Simulation summary

We ran r2SCAN on tetragonal Al2AgMn (110) (space group P4/mmm, No. 123) (d_slab = 5.9 Å) (remark: doubtful) and found that its DOS near EF (about ±0.2 eV) is 0.450 states/eV per atom and its spin polarisation of the electronic states near the Fermi level is -28.43 %.